TASK on r2SCAN geometries run on S-doped cubic BN (F-43m) with 6.25% of the N sites substituted (5.3×10²¹ cm⁻³), periodic dopants in charge state q = 0, undoped lattice parameters from r2SCAN, w/o SOC (remark: not checked against measurements) finished: centroid of the S d resonance in the conduction band with respect to the VBM = 8.04 eV, S d-band minimum in the conduction band (relative to EV) = 7.71 eV, upper edge of the S d level in the conduction band relative to the VBM = 8.33 eV, filling fraction of the S d band within the conduction band = 0.0 %, fraction of the conduction-band S d level localized on S = 34 %